Calculated properties

MnFeCo in P3m1, No. 156 by PBEsol (remark: doubtful) => magnetic moment 0.08 μB per atom
PbSnTe₂(110) surface in P4/mmm, No. 123, 12.7 Å thick layer by r2SCAN => electron affinity 3.48 eV